| formula | space group | system | functional | remark | result |
|---|---|---|---|---|---|
| Ba5CaMg4 | P4/mmm | (101) surface, 12.6 Å film | BEEF-vdW | doubtful | N(E) within ~0.2 eV of EF 1.269 states/eV per atom |
| hexagonal MgCuAs(10-10) surface | P6_3mc, No. 186 | slab thickness = 7.1 Å | vdW-DF | - | theoretical min. direct gap 0.238 eV |
| rhombohedral VB3(11-20) surface | R-3m, No. 166 | slab thickness = 7.3 Å | HSE06 | doubtful: it includes the strain energy of another functional's geometry | surface energy γ 3.48 J m-2 |
| tetragonal Mn2FeCo(100) surface | I4/mmm, No. 139 | slab thickness = 5.2 Å | r²SCAN | doubtful | electron work function 4.66 eV |
| monoclinic TaNbCr2B4 | Cm, No. 8 | - | r²SCAN | - | N(E) within ~0.4 eV of EF 0.478 states/eV per atom; ΔH_mix relative to NbCrB2 (Amm2) and TaCrB2 (Amm2) -0.390 meV atom⁻¹ |
| monoclinic Sc4OsCl4(001) surface | C2/c, No. 15 | slab thickness = 12.1 Å | r²SCAN | - | electron affinity 3.32 eV |
| hexagonal HfRhGe | P-62m, No. 189 | - | r²SCAN | - | N(E) within ~0.2 eV of EF 0.574 states/eV per atom |
| TiSe2 | R-3m | sheet, 2 layers | r²SCAN+D3(BJ) | - | N(E) within ~0.2 eV of EF 0.238 states/eV per atom |